DFT results

polar orthorhombic (Pca21) Hf0.5Zr0.5O2 with Ce on 6.25% of the cation sites, in-plane cell vectors of the polar phase's (001) plane scaled by +3% biaxial strain, own orientation of lowest energy, one special quasi-random Hf15Zr15Ce2O64 cell; r²SCAN (remark: not checked against measurements); calculated band gap (counting any defect levels) 2.26 eV
cubic rocksalt (B1) AlN with beryllium and zirconium substituting 12.5% and 12.5% of the cations, respectively, zero stress, one Al36Be6Zr6N48 special quasirandom structure (SQS); LDA (remark: the same calculation in HSE06 missed its lab check); calculated band gap (counting any defect levels) 1.80 eV
antipolar Pbca-Hf0.5Zr0.5O2 with 6.25% of the host cations replaced by scandium and 3.12% by tungsten, zero stress, one Zr15Hf14Sc2WO64 special quasirandom structure (SQS); HSE06 on r²SCAN+rVV10 geometries (remark: not checked against measurements); calculated band gap (counting any defect levels) 4.01 eV
polar o-Hf0.5Zr0.5O2 co-doped on the cation sublattice with Ge (6.25%) and Ti (6.25%), zero stress, one Hf14Zr14Ge2Ti2O64 special quasirandom structure (SQS); HSE06 on r²SCAN+rVV10 geometries (remark: not checked against measurements); calculated band gap (counting any defect levels) 4.67 eV
cubic zinc-blende BeO with 16.7% of the cations substituted by Zn, zero stress, one Be40Zn8O48 special quasirandom structure (SQS); r²SCAN+rVV10 (remark: the same calculation in HSE06 missed its lab check); calculated band gap (counting any defect levels) 5.19 eV
BaZrO3 (perovskite, 8 f.u. cell, 1 Zn in place of Zr, 2 La in place of Ba), relaxed to zero stress, lowest-energy configuration sampled, SG P1; DD-PBE0 on r²SCAN+rVV10 geometries (remark: not checked against measurements); calculated band gap 4.71 eV
polar orthorhombic (Pca21) HfO2 with Gd on 6.25% of the cation sites and compensating vacancies on 1.56% of the O sites, (111) film at -1% biaxial strain, one quasi-random Hf30Gd2O63 cell, uniform polarization reversal with oxygen crossing the cation planes, through Pbcm; HSE06 on r²SCAN+rVV10 geometries (remark: 4f levels left out); calculated band gap (at the transition state) 4.86 eV
bilayer of H-MoSTe (Te-Mo-S from the bottom) on H-MoSTe (S-Mo-Te from the bottom) in AbA BaB stacking, stacking order: bottom → top, anions: uppercase; HSE06 on r²SCAN+rVV10 geometries (remark: not checked against measurements); calculated band gap 1.34 eV
rutile TiO2 with 1 Gd for Ti and 1 Ta for Ti in 16 formula units, lowest arrangement found, stress-free, space group Cm; DD-PBE0 on r²SCAN+rVV10 geometries (remark: not checked against measurements; the rutile cell can't hold a distortion that may lower it; 4f levels left out); calculated band gap 3.08 eV
polar o-ZrO2 co-doped on the cation sublattice with La (9.38%) and V (9.38%), zero pressure, single Zr26La3V3O64 SQS realization, lowest switching path found with all atoms free to move independently, 32 f.u.; HSE06 on r²SCAN+rVV10 geometries (remark: the polar phase is strongly distorted); calculated band gap (at the transition state) 3.33 eV
parallel bilayer of CdI2-type ZnBr2 on PtSe2 in AbC AbC stacking, stacking written from the bottom layer up, anion sites capitalized, lattice mismatch fully accommodated by strain; HSE06 on r²SCAN+rVV10 geometries (remark: not checked against measurements); calculated band gap 1.96 eV
bilayer In2S3 in the α-In2Se3 structure with oppositely polarized layers (tetrahedral sides inward, AcBbA BcCaB stacking), compressive normal stress of 4 GPa across the layers, letters run bottom to top, capital letters denote anions; HSE06 on r²SCAN+rVV10 geometries (remark: not checked against measurements; a layer's own planes slip at some shifts, so it may keep its form only by symmetry); calculated band gap 1.86 eV
Mg/W co-substituted AlN in the layered hexagonal phase, kept flat, with cation-site fractions of 37.5% and 12.5%, respectively, zero stress, one Al24Mg18W6N48 special quasirandom structure (SQS); r²SCAN (remark: the same calculation in HSE06 missed its lab check; a structure wasn't relaxed in its final electronic state; a structure has almost no gap, so the k-mesh may be too coarse); calculated band gap (counting any defect levels) 0.00 eV
Hf0.5Zr0.5O2 with the monoclinic P21/c structure and dual cation substitution by Zn (6.25%) and W (6.25%), zero stress, one Hf14Zr14Zn2W2O64 special quasirandom structure (SQS); HSE06 on r²SCAN+rVV10 geometries (remark: not checked against measurements); calculated band gap (counting any defect levels) 3.95 eV
a (001) superlattice of perovskite BaTiO3 and BaZrO3, 2 and 2 cation planes in turn, stress-free, space group Pnc2; HSE06 on r²SCAN+rVV10 geometries (remark: not checked against measurements); calculated band gap 4.30 eV
Pca2₁ HfO2 with 6.25% Sc on cation sites, compensated by vacancies on 1.56% of O sites, (001) layer under equibiaxial strain of 0%, one Hf30Sc2O63 special quasi-random cell, domain-wall-free switching through Pbcm with oxygen displaced across the cation layers; HSE06 on r²SCAN+rVV10 geometries; calculated band gap (at the transition state) 4.91 eV
polar orthorhombic (Pca21) Hf0.5Zr0.5O2 with Al on 6.25% of the cation sites and F on 3.12% of the anion sites, stress-free, one quasi-random Hf15Zr15Al2O62F2 cell, uniform polarization reversal through the tetragonal structure; HSE06 on r²SCAN+rVV10 geometries (remark: the tetragonal structure is distorted); calculated band gap (at the transition state) 5.75 eV
antipolar Pbca phase of Hf0.5Zr0.5O2 with Tm substituted on 18.8% of the cation sites and 4.69% of the O sites vacant for charge compensation, zero stress, one Hf13Zr13Tm6O61 special quasirandom structure (SQS); HSE06 on r²SCAN+rVV10 geometries (remark: not checked against measurements; a more distorted form of the stress-free antipolar phase is lower; 4f levels left out); calculated band gap (counting any defect levels) 5.29 eV
zb-ZnO:In with In on 8.33% of cation sites and compensating cation vacancies on 4.17%, zero stress, one Zn42In4O48 special quasirandom structure (SQS); r²SCAN (remark: the same calculation in HSE06 missed its lab check); calculated band gap (counting any defect levels) 0.98 eV
layered hexagonal (held flat) Al0.75Sc0.25N with O on 6.25% of the anion sites and compensating vacancies on 2.08% of the cation sites, clamped to the wurtzite phase's (0001) plane at -2% biaxial strain, one quasi-random Al35Sc12N45O3 cell; r²SCAN+rVV10 (remark: the same calculation in HSE06 missed its lab check); calculated band gap (counting any defect levels) 2.31 eV
monoclinic (P21/c) HfO2 with S on 1.56% of the anion sites, stress-free, Hf32O63S cell; r²SCAN (remark: not checked against measurements); calculated band gap (counting any defect levels) 3.87 eV
antipolar orthorhombic (Pbca) Hf0.5Zr0.5O2 with Gd on 12.5% of the cation sites and F on 6.25% of the anion sites, stress-free, one quasi-random Hf14Zr14Gd4O60F4 cell; r²SCAN (remark: not checked against measurements; 4f levels left out); calculated band gap (counting any defect levels) 4.47 eV
monolayer NbOClI in the NbOI2 structure, Cl on the upper side and I on the lower side, relaxed from a polar initial structure; PBEsol with spin-orbit coupling (remark: not checked against measurements); calculated band gap 0.69 eV
rutile TiO2–ZrO2 with (101) superlattice ordering, P21/c symmetry, alternating blocks of 2 and 2 cation planes, mechanically free; DD-PBE0 on r²SCAN+rVV10 geometries (remark: not checked against measurements); calculated band gap 3.80 eV
polar orthorhombic (Pca21) HfO2 with La on 6.25% of the cation sites and Nb on 6.25% of the cation sites, (001) film at -2% biaxial strain, one quasi-random Hf28La2Nb2O64 cell, uniform polarization reversal with the polar and spacer layers swapping roles; HSE06 on r²SCAN+rVV10 geometries; calculated band gap (at the transition state) 4.67 eV
Pca21-phase HfO2 doped with 3.12% Al and 3.12% Sc (cation-site basis) and containing 1.56% compensating O vacancies (O-site basis), zero stress, one Hf30AlScO63 special quasirandom structure (SQS); HSE06 (remark: not checked against measurements); calculated band gap (counting any defect levels) 5.42 eV
Pca2₁ HfO2 with 12.5% Y on cation sites, compensated by vacancies on 3.12% of O sites, (001) layer under equibiaxial strain of 0%, one Hf28Y4O62 special quasi-random cell, domain-wall-free polarization reversal through the tetragonal phase; HSE06 on r²SCAN+rVV10 geometries (remark: the tetragonal structure is distorted); calculated band gap (at the transition state) 5.63 eV
polar orthorhombic (Pca21) HfO2 with Ti on 12.5% of the cation sites, (111) layer, -2% biaxial strain, one quasi-random Hf28Ti4O64 structure, lowest polarization-inversion path found with no constraint on the path, 32 formula units; HSE06 on r²SCAN+rVV10 geometries; calculated band gap (at the transition state) 4.69 eV
antipolar Pbca phase of ZrO2 with Al substituted on 12.5% of the cation sites and 3.12% of the O sites vacant for charge compensation, in-plane cell vectors of the polar phase's (111) plane scaled by -2% biaxial strain, own orientation of lowest energy, one special quasi-random Zr28Al4O62 cell; r²SCAN (remark: not checked against measurements); calculated band gap (counting any defect levels) 4.05 eV
polar o-Hf0.5Zr0.5O2 co-doped on the cation sublattice with Mg (6.25%) and Nb (12.5%), zero stress, one Hf13Zr13Nb4Mg2O64 SQS supercell, coherent switching path through the t-phase; HSE06 on r²SCAN+rVV10 geometries (remark: the tetragonal structure is distorted); calculated band gap (at the transition state) 4.49 eV
Zn/Ge co-substituted AlN in the layered hexagonal phase, kept flat, with cation-site fractions of 25% and 25%, respectively, zero stress, one Al24Zn12Ge12N48 special quasirandom structure (SQS); HSE06 on r²SCAN+rVV10 geometries (remark: this method missed its lab check); calculated band gap (counting any defect levels) 1.87 eV
tetragonal (P42/nmc) Hf0.5Zr0.5O2 with Al on 3.12% of the cation sites and P on 3.12% of the cation sites, stress-free, one quasi-random Hf15Zr15AlPO64 cell; r²SCAN+rVV10 (remark: not checked against measurements; the tetragonal cell is distorted, and is tetragonal only on average); calculated band gap (counting any defect levels) 4.61 eV